First-principles data

Formula & Space group & Case & Method & Separation of the gallium–arsenic neighbours most extended by the load at 33% applied tensile strain [angstrom] & Separation of the gallium–arsenic neighbours most extended by the load at 36% applied tensile strain [angstrom] & Separation of the gallium–arsenic neighbours most extended by the load at 39% applied tensile strain [angstrom] & Separation of the gallium–arsenic neighbours most extended by the load at 42% applied tensile strain [angstrom] \\
\hline
gallium arsenide & #216 & strained along the (100) plane normal, no lateral cell relaxation & DFT (r2SCAN) & 2.752 & 2.781 & 2.811 & 2.841 \\